DFT results

Sn3SSe2Te3 in P3m1, #156 / HSEsol / DOS within ~0.2 eV of E_F 0.102 states/eV per atom
Ag4Zn5Al in P4/mmm / LAK (remark: doubtful) / DOS within ~0.2 eV of E_F 0.250 states/eV per atom
Yb-Ag-Au-In compound Yb2AgAuIn4 in Amm2, #38, uniaxially strained by -3% along [010] / DFT-HSE06 (remark: doubtful) / DOS within ~0.2 eV of E_F 0.269 states/eV per atom
SnZrSSe3 in Cm, #8, under biaxial strain of +0.8% in the (100) plane / r²SCAN+D3(BJ) / DOS within ~0.2 eV of E_F 0.145 states/eV per atom / E_strained − E_unstrained 1.211 meV per atom / mean in-plane stress σ_∥ (positive = tensile) 0.923 GPa
scandium titanium telluride Sc4TiTe3 in Pm-3m, #221 / DFT-PBEsol / DOS within ~0.2 eV of E_F 1.340 states/eV per atom / spin polarization near the Fermi level -3.31 % / second-order elastic constant C11 131.2 GPa / second-order elastic constant C12 30.41 GPa / second-order elastic constant C44 -6.37 GPa
Hg4PbTe5 in R-3m / DFT-HSE06 (remark: doubtful) / DOS within ~0.2 eV of E_F 0.351 states/eV per atom
nickel platinum germanide NiPtGe2 in P2_1/m, #11, fixed CoNiGe2 cell / HISS+SOC / DOS within ~0.2 eV of E_F 0.172 states/eV per atom
Nb-Ir-Mn compound Nb2Ir5Mn in Amm2, #38 / DFT-r2SCAN / DOS within ~0.2 eV of E_F 0.454 states/eV per atom / spin polarization near the Fermi level 6.07 % / maximum spin magnetic moment on a single atom 3.531 Bohr magnetons
GeC in P-6m2, #187 / optB88-vdW / DOS within ~0.2 eV of E_F 0.375 states/eV per atom / average v_F 9.734 10⁵ m/s
Ti2ZrS2Se4 in P3m1 / DFT (LDA) / DOS within ~0.2 eV of E_F 0.470 states/eV per atom
niobium titanium molybdenum sulfide NbTiMoS6 in P3m1, #156 / vdW-DF-C09 (remark: doubtful: the average over energy may be far from the value at the Fermi level itself, and can even change the other way) / DOS within ~0.2 eV of E_F 0.460 states/eV per atom
TaCr5 in Cmmm / rev-vdW-DF2 / DOS within ~0.2 eV of E_F 0.630 states/eV per atom